Simulation summary

When the neutral Br vacancy (V_Br) in BrClLiNa (space group R3m) (28-atom simulation cell, with respect to the elemental phases) is calculated with PBE, the formation energy E_f is 4.03 eV.